[HSE06] tetragonal Nb5Ge3, +1% biaxial strain in the (100) plane, other dimensions held: theoretical bandgap = 0.0 eV [experiment: unstrained Nb5Ge3 (I4/mcm): band gap 0 eV (a metal, no gap)]
[HISS] cubic Ti2MnFe intermetallic (Pm-3m): theoretical bandgap = 0.0 eV
[r2SCAN+rVV10] orthorhombic MgCdNi4Ga2 intermetallic (Cmmm), on the lattice of MgCdPt4Ga2: N(E) within ~0.2 eV of E_F = 0.529 states/eV per atom
[PBEsol] cubic perovskite BaMoO3 (Pm-3m): formation enthalpy = -2.5 eV per atom [experiment: formation enthalpy -289 kcal/mol, or -2.506 eV/atom (298 K)]